Computed values

r2SCAN+U run on cubic Ba2CrAmO6 (Fm-3m) finished: mean Ba Bader volume = 21.8 Å^3, mean Cr Bader volume = 7.8 Å^3, mean Am Bader volume = 13.7 Å^3, mean O Bader volume = 12.7 Å^3
DFT (r2SCAN) run on tetragonal MnIn5 (I4/mcm) finished: calculated E_gap = 0.00 eV
DFT (r2SCAN) run on Ca3In2Ge4 (C2/m) finished: nearest-neighbour Ge–Ge distance = 2.61 angstrom, minimum In–Ge interatomic distance = 2.68 angstrom, minimum Ca–Ge interatomic distance = 2.92 angstrom
r2SCAN+rVV10 run on orthorhombic Fr2PuO3 (Cmc2_1) finished: formation energy relative to the convex hull = 0.0 meV per atom, ρ_calc = 8.41 g/cc, formation energy per atom including spin-orbit coupling = -2.465 eV/atom
DFT (r2SCAN) run on triclinic LiPuO2(AsO4) (P-1) finished: 4p orbital population per As atom (occupied states) = 1.2, mean energy of the filled arsenic 4p states measured from the valence band edge = -4.85 eV, 2p orbital population per O atom (occupied states) = 4.6, mean energy of the filled oxygen 2p states measured from the valence band edge = -2.69 eV
DFT (r2SCAN) run on tetragonal YMgPt6 (P4/mmm) finished: resistivity–mean free path product along the worst axis = 11.3 ×10⁻¹⁶ Ω m²
DFT (r2SCAN) run on YMgSi2 (I41/amd) finished: Im ε_inter at ħω = 0.5 eV = 66, Im ε_inter at ħω = 0.75 eV = 41, Im ε_inter at ħω = 1 eV = 31, Im ε_inter at ħω = 1.25 eV = 29, Im ε_inter at ħω = 1.5 eV = 24, Im ε_inter at ħω = 2 eV = 21
r2SCAN+rVV10 run on monoclinic PtSbTe4 (P2/m) finished: resistivity–mean free path product along the worst axis = 29.4 ×10⁻¹⁶ Ω m²
r2SCAN+rVV10 shifted to the HSE06 gap run on monoclinic AgAuC4S4O12F12 (C2/c) finished: calculated onset–gap separation (E_onset − E_gap) = 0.04 eV, direct absorption edge (α = 10 μm⁻¹) = 3.91 eV, 589 nm absorption coefficient due to k-conserving transitions = 4.0 per μm, ideal solar cell efficiency η (thickness L = 0.5 μm, direct absorption) = 10.8 %
r2SCAN + spin-orbit coupling run on cubic YTiFe4 (F-43m) finished: μ_orb of Y (spins ∥ a) = -0.003 Bohr magnetons, μ_orb of Ti (spins ∥ a) = -0.022 Bohr magnetons, μ_orb of Fe (spins ∥ a) = 0.036 Bohr magnetons
DFT (r2SCAN) run on tetragonal BaAg2GeAs (I4mm) finished: modulus of elasticity in shear = 32.7 GPa, Young's modulus E = 83.3 GPa, Poisson's ratio = 0.27, ρ_calc = 7.15 g/cc, bulk modulus B = 61.0 GPa, elastic anisotropy index Aᵁ = 0.19
DFT (r2SCAN) run on SrFe2C2 (I4/mmm) finished: E_form = 0.05 eV/atom
r2SCAN+rVV10 run on rhombohedral Ge3Te4 (R-3m) finished: mean Ge Bader volume = 18.9 Å^3, mean Te Bader volume = 33.5 Å^3
r2SCAN+rVV10 run on hexagonal Ho6RhBi2 (P-62m) finished: mean Bader charge on holmium atoms = 1.13 e, mean Bader charge on rhodium atoms = -2.90 e, mean Bader charge on bismuth atoms = -1.96 e
r2SCAN+U run on monoclinic MnUF6·3H2O (C2/c) finished: 2p orbital population per O atom (occupied states) = 5.0, mean energy of the filled oxygen 2p states measured from the valence band edge = -5.43 eV, 1s orbital population per H atom (occupied states) = 0.3, mean energy of the filled hydrogen 1s states measured from the valence band edge = -8.44 eV, 2p orbital population per F atom (occupied states) = 5.6, mean energy of the filled fluorine 2p states measured from the valence band edge = -4.59 eV
DFT (r2SCAN) run on hexagonal Zr4AsN2S (P-6m2) finished: average volume per atom = 15.4 A^3/atom